First-principles data

Q: What does PBEsol (partly with r2SCAN force constants) + T-matrix and Boltzmann transport give for a niobium substitutional on silicon in zinc-blende SiC (1×10²⁰ cm⁻³ of defects in the +1 charge state, neglecting phonon-carrier scattering) (remark: the same calculation in r2SCAN missed its lab check on dopants that give free carriers; the defect's scattering is probably a little low; from a small supercell, whose images affect the defect strongly)?
A: The mean phonon-defect scattering rate (2 THz) is 0.83 ns⁻¹, the mean phonon-defect scattering rate (3 THz) is 7.1 ns⁻¹, the mean phonon-defect scattering rate (4 THz) is 70 ns⁻¹, the mean phonon-defect scattering rate (6 THz) is 200 ns⁻¹, the mean phonon-defect scattering rate (8 THz) is 100 ns⁻¹ and the mean phonon-defect scattering rate (12 THz) is 73 ns⁻¹.

Task: estimate the HSE06 (partly with r2SCAN force constants) + T-matrix and Boltzmann transport result for zinc in an interstitial position in bixbyite In2O3 (No. 206) (1×10²⁰ cm⁻³ of defects in the +2 charge state, neglecting phonon-carrier scattering) (remark: the same calculation in r2SCAN missed its lab check on dopants that give free carriers; the defect's scattering is probably a little low).
Answer: mean phonon-defect scattering rate (0.5 THz) 0.14 ns⁻¹, mean phonon-defect scattering rate (1 THz) 3.0 ns⁻¹, mean phonon-defect scattering rate (1.5 THz) 33 ns⁻¹, mean phonon-defect scattering rate (2 THz) 170 ns⁻¹, mean phonon-defect scattering rate (3 THz) 130 ns⁻¹ and mean phonon-defect scattering rate (4 THz) 120 ns⁻¹

Task: estimate the HSE06 (partly with r2SCAN force constants) + T-matrix and Boltzmann transport result for an antimony substitutional on gallium in monoclinic Ga2O3 (octahedral Ga site, neutral charge state, defect concentration 1 × 10²⁰ cm⁻³) (remark: the same calculation in r2SCAN missed its lab check).
Answer: mean phonon-defect scattering rate (1.5 THz) 18 ns⁻¹, mean phonon-defect scattering rate (2 THz) 88 ns⁻¹, mean phonon-defect scattering rate (3 THz) 73 ns⁻¹, mean phonon-defect scattering rate (4 THz) 94 ns⁻¹ and mean phonon-defect scattering rate (6 THz) 70 ns⁻¹

Task: estimate the PBEsol (partly with r2SCAN force constants) + T-matrix and Boltzmann transport result for a boron substitutional on gallium in 3C-GaP (neutral defects at 1e20 cm⁻³) (remark: the same calculation in r2SCAN missed its lab check).
Answer: mean phonon-defect scattering rate (0.5 THz) 0.013 ns⁻¹, mean phonon-defect scattering rate (1 THz) 0.23 ns⁻¹, mean phonon-defect scattering rate (1.5 THz) 1.5 ns⁻¹, mean phonon-defect scattering rate (2 THz) 6.8 ns⁻¹ and mean phonon-defect scattering rate (3 THz) 53 ns⁻¹

Q: What does HSE06 (partly with r2SCAN force constants) + T-matrix and Boltzmann transport give for interstitial Mg in C (Fd-3m) (charge +2, no free-carrier scattering, 1e20 defects/cm³) (remark: the same calculation in r2SCAN missed its lab check on dopants that give free carriers; from a small supercell, whose images affect the defect strongly)?
A: The mean phonon-defect scattering rate (4 THz) is 0.99 ns⁻¹, the mean phonon-defect scattering rate (6 THz) is 6.6 ns⁻¹, the mean phonon-defect scattering rate (8 THz) is 34 ns⁻¹, the mean phonon-defect scattering rate (12 THz) is 390 ns⁻¹, the mean phonon-defect scattering rate (16 THz) is 150 ns⁻¹ and the mean phonon-defect scattering rate (24 THz) is 250 ns⁻¹.

Task: estimate the HSE06 (partly with r2SCAN force constants) + T-matrix and Boltzmann transport result for an arsenic substitutional on oxygen in wurtzite ZnO (No. 186) (neutral charge state, 1 unpaired electron, defect concentration 1 × 10²⁰ cm⁻³) (remark: the same calculation in r2SCAN missed its lab check; leaves out scattering by the defect's spin or reorientation; the longest shear waves are probably too slow).
Answer: mean phonon-defect scattering rate (0.5 THz) 0.33 ns⁻¹ and mean phonon-defect scattering rate (1 THz) 6.6 ns⁻¹

Q: What does HSE06 (partly with r2SCAN force constants) + T-matrix and Boltzmann transport give for a fluorine substitutional on oxygen in MgO (No. 225) (1×10²⁰ cm⁻³ of defects in the +1 charge state, neglecting phonon-carrier scattering) (remark: the same calculation in r2SCAN missed its lab check on dopants that give free carriers; the defect's scattering is probably a little low)?
A: The mean phonon-defect scattering rate (2 THz) is 0.31 ns⁻¹, the mean phonon-defect scattering rate (3 THz) is 1.5 ns⁻¹, the mean phonon-defect scattering rate (4 THz) is 4.1 ns⁻¹, the mean phonon-defect scattering rate (6 THz) is 14 ns⁻¹, the mean phonon-defect scattering rate (8 THz) is 69 ns⁻¹ and the mean phonon-defect scattering rate (12 THz) is 95 ns⁻¹.

Q: What does HSE06 (partly with r2SCAN force constants) + T-matrix and Boltzmann transport give for H on N's site in wurtzite InN (P63mc) (charge +2, no free-carrier scattering, 1e20 defects/cm³) (remark: the same calculation in r2SCAN missed its lab check on dopants that give free carriers; the defect's scattering is probably a little low; rough, as an atom is too loosely held to be harmonic)?
A: The mean phonon-defect scattering rate (0.5 THz) is 0.054 ns⁻¹, the mean phonon-defect scattering rate (1 THz) is 2.5 ns⁻¹, the mean phonon-defect scattering rate (1.5 THz) is 270 ns⁻¹, the mean phonon-defect scattering rate (2 THz) is 49 ns⁻¹, the mean phonon-defect scattering rate (3 THz) is 61 ns⁻¹ and the mean phonon-defect scattering rate (4 THz) is 61 ns⁻¹.

Task: estimate the PBEsol (partly with r2SCAN force constants) + T-matrix and Boltzmann transport result for an iron substitutional on indium in zinc-blende InP (defect conc. 1E20/cm³, zero charge, 5 unpaired e⁻) (remark: the same calculation in r2SCAN missed its lab check; leaves out scattering by the defect's spin or reorientation).
Answer: mean phonon-defect scattering rate (0.5 THz) 0.039 ns⁻¹, mean phonon-defect scattering rate (1 THz) 1.1 ns⁻¹, mean phonon-defect scattering rate (1.5 THz) 9.7 ns⁻¹, mean phonon-defect scattering rate (2 THz) 45 ns⁻¹ and mean phonon-defect scattering rate (3 THz) 49 ns⁻¹

Task: estimate the r2SCAN + T-matrix and Boltzmann transport result for a silver substitutional on gallium in wurtzite GaN (No. 186) (1×10²⁰ cm⁻³ of defects in the -2 charge state, neglecting phonon-carrier scattering) (remark: this method missed its lab check on dopants that give free carriers; the defect's scattering is probably a little low).
Answer: mean phonon-defect scattering rate (1 THz) 0.19 ns⁻¹, mean phonon-defect scattering rate (1.5 THz) 2.0 ns⁻¹, mean phonon-defect scattering rate (2 THz) 160 ns⁻¹, mean phonon-defect scattering rate (3 THz) 39 ns⁻¹, mean phonon-defect scattering rate (4 THz) 64 ns⁻¹ and mean phonon-defect scattering rate (6 THz) 78 ns⁻¹

Task: estimate the r2SCAN + T-matrix and Boltzmann transport result for a barium substitutional on aluminum in wurtzite AlN (1×10²⁰ cm⁻³ of defects in the -1 charge state, neglecting phonon-carrier scattering) (remark: this method missed its lab check on dopants that give free carriers; the defect's scattering is probably a little low).
Answer: mean phonon-defect scattering rate (2 THz) 22 ns⁻¹, mean phonon-defect scattering rate (3 THz) 370 ns⁻¹, mean phonon-defect scattering rate (4 THz) 150 ns⁻¹, mean phonon-defect scattering rate (6 THz) 84 ns⁻¹, mean phonon-defect scattering rate (8 THz) 120 ns⁻¹ and mean phonon-defect scattering rate (12 THz) 140 ns⁻¹

Q: What does r2SCAN + T-matrix and Boltzmann transport give for a hydrogen substitutional on arsenic in ZB GaAs (1×10²⁰ cm⁻³ neutral defects, hydrogen relaxed off-site into a vacancy–interstitial-like configuration) (remark: this method missed its lab check; rough, as an atom is too loosely held to be harmonic)?
A: The mean phonon-defect scattering rate (0.5 THz) is 0.75 ns⁻¹, the mean phonon-defect scattering rate (1 THz) is 31 ns⁻¹, the mean phonon-defect scattering rate (1.5 THz) is 140 ns⁻¹, the mean phonon-defect scattering rate (2 THz) is 91 ns⁻¹, the mean phonon-defect scattering rate (3 THz) is 92 ns⁻¹ and the mean phonon-defect scattering rate (4 THz) is 180 ns⁻¹.

Task: estimate the HSE06 (partly with r2SCAN force constants) + T-matrix and Boltzmann transport result for a phosphorus substitutional on nitrogen in zinc-blende BN (neutral defects at 1e20 cm⁻³) (remark: the same calculation in r2SCAN missed its lab check).
Answer: mean phonon-defect scattering rate (3 THz) 0.058 ns⁻¹, mean phonon-defect scattering rate (4 THz) 0.19 ns⁻¹, mean phonon-defect scattering rate (6 THz) 1.2 ns⁻¹, mean phonon-defect scattering rate (8 THz) 5.2 ns⁻¹, mean phonon-defect scattering rate (12 THz) 100 ns⁻¹ and mean phonon-defect scattering rate (16 THz) 120 ns⁻¹

Q: What does HSE06 (partly with r2SCAN force constants) + T-matrix and Boltzmann transport give for silicon in an interstitial position in diamond-cubic Ge (No. 227) (1×10²⁰ cm⁻³ of defects in the +2 charge state, neglecting phonon-carrier scattering) (remark: the same calculation in r2SCAN missed its lab check on dopants that give free carriers; from a small supercell, whose images affect the defect strongly)?
A: The mean phonon-defect scattering rate (0.5 THz) is 0.0090 ns⁻¹, the mean phonon-defect scattering rate (1 THz) is 0.18 ns⁻¹, the mean phonon-defect scattering rate (1.5 THz) is 2.3 ns⁻¹, the mean phonon-defect scattering rate (2 THz) is 66 ns⁻¹, the mean phonon-defect scattering rate (3 THz) is 44 ns⁻¹ and the mean phonon-defect scattering rate (4 THz) is 150 ns⁻¹.

Task: estimate the PBEsol (partly with r2SCAN force constants) + T-matrix and Boltzmann transport result for an antimony substitutional on indium in ZnInGaO4 (No. 160) (ordered host, 1×10²⁰ defects per cm³ in charge state +2, excluding free-carrier scattering) (remark: the same calculation in r2SCAN missed its lab check on dopants that give free carriers; the defect's scattering is probably a little low; the real, disordered material conducts heat much less well).
Answer: mean phonon-defect scattering rate (0.5 THz) 0.012 ns⁻¹, mean phonon-defect scattering rate (1 THz) 0.16 ns⁻¹, mean phonon-defect scattering rate (1.5 THz) 0.75 ns⁻¹, mean phonon-defect scattering rate (2 THz) 3.2 ns⁻¹, mean phonon-defect scattering rate (3 THz) 33 ns⁻¹ and mean phonon-defect scattering rate (4 THz) 67 ns⁻¹

Task: estimate the r2SCAN + T-matrix and Boltzmann transport result for a carbon substitutional on arsenic in zinc-blende InAs (1×10²⁰ cm⁻³ of defects in the -1 charge state, neglecting phonon-carrier scattering) (remark: this method missed its lab check on dopants that give free carriers; the defect's scattering is probably a little low; the host's gap nearly or wholly closes in this functional).
Answer: mean phonon-defect scattering rate (0.5 THz) 0.042 ns⁻¹, mean phonon-defect scattering rate (1 THz) 1.5 ns⁻¹, mean phonon-defect scattering rate (1.5 THz) 23 ns⁻¹ and mean phonon-defect scattering rate (2 THz) 72 ns⁻¹

Task: estimate the HSE06 (partly with r2SCAN force constants) + T-matrix and Boltzmann transport result for Mn on Si's site in zinc-blende GeSi (F-43m) (ordered model, neutral, 3 unpaired electrons, 1e20 defects/cm³) (remark: the same calculation in r2SCAN missed its lab check; leaves out scattering by the defect's spin or reorientation; rough, as its electronic state depends on the k-points; the real, disordered material conducts heat much less well).
Answer: mean phonon-defect scattering rate (0.5 THz) 0.17 ns⁻¹, mean phonon-defect scattering rate (1 THz) 4.1 ns⁻¹, mean phonon-defect scattering rate (1.5 THz) 58 ns⁻¹, mean phonon-defect scattering rate (2 THz) 360 ns⁻¹, mean phonon-defect scattering rate (3 THz) 110 ns⁻¹ and mean phonon-defect scattering rate (4 THz) 93 ns⁻¹

Q: What does r2SCAN + T-matrix and Boltzmann transport give for a germanium substitutional on aluminum in cubic AlAs (1×10²⁰ cm⁻³ of defects in the +1 charge state, neglecting phonon-carrier scattering) (remark: this method missed its lab check on dopants that give free carriers; the defect's scattering is probably a little low)?
A: The mean phonon-defect scattering rate (0.5 THz) is 0.0069 ns⁻¹, the mean phonon-defect scattering rate (1 THz) is 0.13 ns⁻¹, the mean phonon-defect scattering rate (1.5 THz) is 0.85 ns⁻¹, the mean phonon-defect scattering rate (2 THz) is 4.2 ns⁻¹, the mean phonon-defect scattering rate (3 THz) is 28 ns⁻¹ and the mean phonon-defect scattering rate (4 THz) is 17 ns⁻¹.

Task: estimate the PBEsol (partly with r2SCAN force constants) + T-matrix and Boltzmann transport result for Be on Al's site in α-Al2O3 (R-3c) (charge +3, Be relaxed off the site, no free-carrier scattering, 1e20 defects/cm³) (remark: the same calculation in r2SCAN missed its lab check on dopants that give free carriers; the defect's scattering is probably a little low).
Answer: mean phonon-defect scattering rate (2 THz) 2.0 ns⁻¹, mean phonon-defect scattering rate (3 THz) 11 ns⁻¹, mean phonon-defect scattering rate (4 THz) 87 ns⁻¹, mean phonon-defect scattering rate (6 THz) 140 ns⁻¹, mean phonon-defect scattering rate (8 THz) 200 ns⁻¹ and mean phonon-defect scattering rate (12 THz) 230 ns⁻¹

Q: What does HSE06 (partly with r2SCAN force constants) + T-matrix and Boltzmann transport give for substitutional sulfur in diamond cubic Si (No. 227) (1×10²⁰ cm⁻³ of defects in the +2 charge state, neglecting phonon-carrier scattering) (remark: the same calculation in r2SCAN missed its lab check on dopants that give free carriers; from a small supercell, whose images affect the defect strongly)?
A: The mean phonon-defect scattering rate (1 THz) is 0.027 ns⁻¹, the mean phonon-defect scattering rate (1.5 THz) is 0.15 ns⁻¹, the mean phonon-defect scattering rate (2 THz) is 0.51 ns⁻¹, the mean phonon-defect scattering rate (3 THz) is 3.8 ns⁻¹, the mean phonon-defect scattering rate (4 THz) is 29 ns⁻¹ and the mean phonon-defect scattering rate (6 THz) is 33 ns⁻¹.